Computed values

a-In–Ga–Zn–O with cation ratio In:Ga:Zn = 3:1:2, Zn atom (bonded to 4 O; 2.62 Å from the defect) at interstitial H (charge -1; as a hydroxyl; nearest metals Zn at 2.5 Å, Ga at 2.6 Å, Zn at 2.6 Å, Zn at 2.6 Å and In at 2.7 Å); DFT-r2SCAN (remark: not checked against measurements; a learned potential made the glass; it may ionize in a larger cell; metals trap two of the electrons, and in HSE06 such forms are almost never as stable as charge +1; includes a lasting rearrangement of the glass; without the cell's charged background, about 0.2 eV higher per unit of positive charge; with the core hole its sign may differ); initial-state Zn 1s binding-energy shift (relative to its element's mean in the defect-free film) -0.01 eV; initial-state Zn 1s binding-energy shift (relative to the same atom without the defect) -0.03 eV
the reaction CCN* → CN* + C* on Co/Si-terminated CoSi(100); harmonic transition-state theory on r2SCAN+rVV10//rev-vdW-DF2 (remark: the same calculation in rev-vdW-DF2 missed its lab check on barriers; the slab's lower magnetic state isn't used); log10 of the forward rate constant in s⁻¹ (200 °C) -6.1; log10 of the forward rate constant in s⁻¹ (300 °C) -2.6; log10 of the forward rate constant in s⁻¹ (400 °C) -0.2
4H-SiC(0001̄) with H on all other sites, reaction Cl* + H* → HCl(g) (recombinative desorption) at two neighbouring top atoms (C-Cl and C-H), surface supercell of 0.98 nm²; transition-state theory on HSE06-D3(BJ)//r2SCAN+rVV10 (remark: r2SCAN+rVV10 missed its lab check on barriers; its electronic state is in doubt; the products lie above the transition state; the saddle may be that of another motion); log10 of the rate constant of crossing the barrier in s⁻¹ (1100 °C) 3.1; log10 of the rate constant of crossing the barrier in s⁻¹ (1350 °C) 5.1; log10 of the rate constant of crossing the barrier in s⁻¹ (1600 °C) 6.6
gas-phase ligand exchange between BBr₃ and BH₃ to form BHBr₂ and BH₂Br; transition-state theory with Eckart tunneling on ωB97M-V//ωB97X-D3(BJ) (remark: not checked against measurements; overstated, as the saddle lies below the reactants); log10 of the reaction probability per collision (100 °C, high-pressure limit) -2.5; log10 of the reaction probability per collision (200 °C, high-pressure limit) -2.7; log10 of the reaction probability per collision (300 °C, high-pressure limit) -2.9; log10 of the reaction probability per collision (400 °C, high-pressure limit) -3.0
short-circuited Ag(111)/wurtzite AlN(0001)/Ag(111) capacitor, 8 cation planes thick, fcc Ag strained to fit the film, abrupt single-domain model, at the interface that the polarization points away from; r2SCAN+rVV10 (remark: not checked against measurements; the electrode is strained by up to 5.3%; an electrode reconstructed); areal density of contacts from the film's N to the electrode's Ag 15.4 per nm²; shortest length of contacts from the film's N to the electrode's Ag 2.24 Å; mean length of contacts from the film's N to the electrode's Ag 2.42 Å; areal density of contacts from the film's Al to the electrode's Ag 17.2 per nm²; shortest length of contacts from the film's Al to the electrode's Ag 2.81 Å; mean length of contacts from the film's Al to the electrode's Ag 2.96 Å
interstitial F at the Σ3 (111)[11̄0] symmetric tilt grain boundary in CsCl-type NiAl, solute coverage of 1.76 nm⁻²; DFT-r2SCAN (remark: not checked against measurements); segregation energy from the same sort of site in bulk NiAl (negative if bound) (most stable site) -1.43 eV
cubic Sc2O3 (Ia-3), W on Sc's site, on the 8a site with 6 O neighbours at a mean 2.12 Å; DD-RSH-CAM; distance from the W atom to its nearest neighbour, O (charge 0) 2.14 Å; displacement of the W atom from the lattice site (charge 0) 0.00 Å; distance from the W atom to its nearest neighbour, O (charge -1) 2.13 Å; displacement of the W atom from the lattice site (charge -1) 0.20 Å
m-HfO₂ (1̄11) slab in vacuum (P21/c, 5 cation layers), 44 Å² surface cell, 1 × (one O swapped for 2 Cl) on each of the top and bottom faces; r2SCAN+rVV10 (remark: not checked against measurements); mean cation Bader charge in cation layer 1 (counted from the surface, mean of both faces) 2.62 e; mean cation Bader charge in cation layer 2 (counted from the surface, mean of both faces) 2.66 e; mean cation Bader charge in cation layer 3 (counted from the surface, mean of both faces) 2.65 e
Ni_Ru defect 2.1 Å below the Ru(0001) surface; rev-vdW-DF2; height of Ni above the clean surface's top atoms -2.08 Å; displacement of Ni from the lattice site 0.03 Å; distance from Ni to the nearest Ru 2.58 Å; Bader charge of Ni 0.04 e; largest displacement of a host atom 0.03 Å
Ru solutes at the symmetric Σ11 (113)[11̄0] tilt boundary in fcc Cu, dopant on Cu site, 3.14 dopant atoms/nm²; DFT-r2SCAN (remark: the solute's site lies off the boundary plane); shortest Ru-Cu distance 2.55 Å; Bader charge of the Ru solute -0.23 e; expansion normal to the boundary, relative to the clean one 0.01 Å
amorphous In-Ga-Zn oxide (In:Ga:Zn = 4:2:3), Zn atom (bonded to 4 O; 3.77 Å from the defect) at an O vacancy holding one H (charge +1; as H on metal; the missing O was bonded to 1 In, 1 Ga and 1 Zn; nearest metals Ga at 1.9 Å, Zn at 2.3 Å, In at 2.6 Å, Zn at 3.0 Å and In at 3.5 Å); HSE06 on r2SCAN geometries (remark: such values missed their lab check; a learned potential made the glass); quadrupole coupling C_Q of ⁶⁷Zn 17.6 MHz
tetragonal (P42/nmc) phase of Hf₀.₅Zr₀.₅O₂ doped with Sm on 18.8% of cation sites, with 4.69% of the O sites vacant for charge compensation, cell and ions relaxed to zero stress, single Hf₁₃Zr₁₃Sm₆O₆₁ SQS cell; r2SCAN+rVV10 (remark: not checked against measurements; the tetragonal cell is distorted, and is tetragonal only on average; nearer to cubic than to tetragonal); shortest edge of the pseudocubic cell 5.156 Å; middle edge of the pseudocubic cell 5.158 Å; longest edge of the pseudocubic cell 5.163 Å
amorphous InGaZnO₄ with a low mass density of 5.24 g cm⁻³, O atom (bonded to 1 In and 2 Zn at 1.91 to 2.01 Å), quenched sample no. 6, free of defects; HSE06 on r2SCAN geometries (remark: such values missed their lab check; a learned potential made the glass; the sign means little, as η is near 1); quadrupole coupling C_Q of ¹⁷O -4.90 MHz
pre-reaction complex of the gas-phase ligand exchange MoOCl₃ + AlH(CH₃)₂ → MoH(O)Cl₂ + Al(CH₃)₂Cl, spin multiplicity 2; ωB97X-D3(BJ); Al-Cl distance (bond that the reaction forms) 3.91 Å; Al-Cl Mayer bond order (bond that the reaction forms) 0.00
Si-I, In_{Si}-In_{Si} pair, charge -1, spin 1/2, about D3d symmetry, nucleus: Si with 4 Si at 2.34 to 2.36 Å, 7.55 Å from the atom with the most spin, mean of 6 alike; PBEsol on HSE06 geometries; net spin on the atom (in its Voronoi cell) 0.009 electrons
gaseous MgClI, name: chloroiodomagnesium; binary-encounter-Bethe (BEB) theory on Hartree-Fock orbitals with an ωB97M-V threshold (remark: not checked against measurements); peak total electron-impact ionization cross section 11.3 Å²; electron energy at the peak of the ionization cross section 56 eV